{"compound": "PbZnTe2", "space_group": "P-4m2", "method": "PET-OMat-S (machine-learned potential)", "remark": "doubtful: the cell is unstable against strain in DFT", "elastic constant C11 [GPa]": 39.50, "elastic constant C12 [GPa]": 18.09, "elastic constant C13 [GPa]": 28.51, "elastic constant C33 [GPa]": 53.86, "elastic constant C44 [GPa]": -11.29}
{"compound": "cesium tin bromide (Cs₂SnBr₆)", "space_group": "Fm-3m", "system": "in the unit cell of Cs₂SnI₆", "method": "PET-OMat-S (machine-learned potential)", "elastic constant C11 [GPa]": 3.80, "elastic constant C12 [GPa]": 0.65, "elastic constant C44 [GPa]": -1.54}
{"compound": "Lu2NAs", "space_group": "P3m1", "method": "SevenNet-l3i5 (machine-learned potential)", "remark": "doubtful: it relaxed to a cell whose proportions differ from the given one's by over 8%", "elastic constant C11 [GPa]": 79.89, "elastic constant C12 [GPa]": 52.52, "elastic constant C13 [GPa]": 74.48, "elastic constant C33 [GPa]": 153.0, "elastic constant C44 [GPa]": -7.55}
{"compound": "Li2BC2", "space_group": "I4/mmm", "method": "PET-MAD-S 1.6 (machine-learned potential)", "remark": "doubtful: the cell is unstable against strain in DFT", "elastic constant C11 [GPa]": 23.39, "elastic constant C12 [GPa]": 77.32, "elastic constant C13 [GPa]": 40.34, "elastic constant C33 [GPa]": 227.4, "elastic constant C44 [GPa]": 2.06}